First-principles data

According to GGA-PBEsol, the AgPd₄(10-11) surface (R-3m, rhombohedral) (t_film = 4.8 Å) (remark: doubtful) has a density of states within about 0.2 eV of the Fermi energy of 1.679 states/eV per atom.